Computed values

| crystal | system | theory | distance between the Sn and C atoms of the bond being broken [Å] | Sn–C Mayer BO (bond being broken) | distance between the Si and H atoms of the bond being broken [Å] | Si–H Mayer BO (bond being broken) | forming Sn–H bond length [Å] | Mayer's bond order for the nascent tin-hydrogen bond |
|---|---|---|---|---|---|---|---|---|
| activated complex through which SnH3(CH3) and SiH4 exchange ligands in the gas phase to form SnH4 and SiH3CH3 | singlet path | ωB97X-D3(BJ) | 2.37 | 0.49 | 1.65 | 0.55 | 2.02 | 0.31 |